First-principles data

TM run on triclinic AgSe2O5 (P-1), neutral vacant Se site (site 2 of 2), 32-atom cell, from the pure elements (remark: doubtful: it includes the strain energy of another functional's geometry) finished: defect formation enthalpy ΔHf = 3.6 eV
PET-OMat-S (machine-learned potential) run on monoclinic NaCr5Se8 (C2/m), neutral vacant Se site (site 4 of 4), 28-atom cell, from the pure elements finished: defect formation enthalpy ΔHf = 2.0 eV
PET-OMat-S (machine-learned potential) run on CdZn3Sn2O8 (R-3m), neutral Li interstitial, 28-atom cell, from the pure elements finished: defect formation enthalpy ΔHf = -0.8 eV
GGA-PBEsol run on tetragonal CdIn2Se4 (I-42m), neutral vacant Cd site, 28-atom cell, from the pure elements (remark: doubtful: the cell, or its vacuum, may be too small for this result) finished: defect formation enthalpy ΔHf = 2.6 eV
HSE run on Zr4Ti3N7 (P-1), neutral Zr vacancy (site 1 of 2), 28-atom cell, from the pure elements (remark: doubtful: it includes the strain energy of another functional's geometry) finished: defect formation enthalpy ΔHf = 2.8 eV
r²SCAN run on tetragonal Na2TiGeO5 (P4/nmm), neutral vacant Ge site, 36-atom cell, from the pure elements finished: defect formation enthalpy ΔHf = 11.7 eV
LDA run on LiH3O2 (C2/m), neutral H vacancy (site 2 of 2), 48-atom cell, from the pure elements (remark: doubtful: it includes the strain energy of another functional's geometry) finished: defect formation enthalpy ΔHf = 3.5 eV
HSE run on rhombohedral ordered ZnIn1.5Al0.5O4 (R-3m), neutral O self-interstitial, 28-atom cell, from the pure elements finished: defect formation enthalpy ΔHf = 1.9 eV
GGA-PBEsol run on tetragonal LiF (I4/mmm), neutral vacant F site, under -1.6% of biaxial strain in the (001) plane, 32-atom cell, F-rich finished: defect formation enthalpy ΔHf = 7.1 eV
HSE run on tetragonal HfZr12Zn3 (P4/mmm), neutral C interstitial, 32-atom cell, from the pure elements (remark: doubtful: it includes the strain energy of another functional's geometry) finished: defect formation enthalpy ΔHf = -1.7 eV
r²SCAN run on orthorhombic Cd6S5Se (Pmmm), neutral Cd self-interstitial, 24-atom cell, from the pure elements finished: defect formation enthalpy ΔHf = 2.6 eV
r2SCAN+D3(BJ)-ATM run on BiSeO3Cl (P212121), neutral Se interstitial, 24-atom cell, from the pure elements finished: defect formation enthalpy ΔHf = 2.0 eV
GGA-PBEsol run on Y2SnC (R-3m), neutral Sn vacancy, 28-atom cell, from the pure elements finished: defect formation enthalpy ΔHf = 1.8 eV
r²SCAN run on cubic Li9NS3 (Pm-3m), neutral He interstitial, 52-atom cell, from the pure elements finished: defect formation enthalpy ΔHf = 0.8 eV
r²SCAN run on trigonal W2MoVTe8 (P3m1), neutral vacant Te site (site 2 of 8), 36-atom cell, from the pure elements (remark: doubtful: it includes the strain energy of another functional's geometry) finished: defect formation enthalpy ΔHf = 0.2 eV
GGA-PBEsol run on monoclinic TiNbWAl9 (Cm), neutral vacant Al site (next to 8 Al, 3 Nb and 1 Ti), 36-atom cell, from the pure elements finished: defect formation enthalpy ΔHf = 2.5 eV
LDA run on rhombohedral ordered W0.5Mo0.5Se2 (R3m), neutral Mo-on-Se antisite (site 4 of 4), 24-atom cell, from the pure elements (remark: doubtful: it includes the strain energy of another functional's geometry) finished: defect formation enthalpy ΔHf = 5.5 eV
r2SCAN+D4 run on triclinic Cd6HgTe7 (P1), neutral vacant Cd site (site 1 of 6), 28-atom cell, from the pure elements finished: defect formation enthalpy ΔHf = 2.8 eV
r²SCAN run on tetragonal Au9CuIn2 (P4/mmm), neutral Au self-interstitial, 24-atom cell, from the pure elements finished: defect formation enthalpy ΔHf = 2.1 eV
GGA-PBEsol run on monoclinic Sc8Se3S4 (C2/m), neutral vacant Sc site (next to 3 S and 2 Se), 30-atom cell, from the pure elements finished: defect formation enthalpy ΔHf = 1.4 eV
r2SCAN+SOC run on rhombohedral ordered Mg0.5Zn0.5TiPd2 (R-3m), neutral vacant Pd site (14-fold site), 32-atom cell, from the pure elements finished: defect formation enthalpy ΔHf = 1.8 eV
PET-OMat-S (machine-learned potential) run on Hf2Ta2S5Se3 (P3m1), neutral S-on-Se antisite (site 2 of 3), 36-atom cell, from the pure elements (remark: doubtful: it includes the strain energy of another functional's geometry) finished: defect formation enthalpy ΔHf = -0.5 eV
LDA run on SnSi7Ge8 (P-42m), neutral Si vacancy (site 4 of 4), 32-atom cell, from the pure elements (remark: doubtful: it includes the strain energy of another functional's geometry) finished: defect formation enthalpy ΔHf = 2.7 eV
GGA-PBEsol run on ScHf2Ga9 (P4/mmm), neutral Sc interstitial, 48-atom cell, from the pure elements finished: defect formation enthalpy ΔHf = 1.3 eV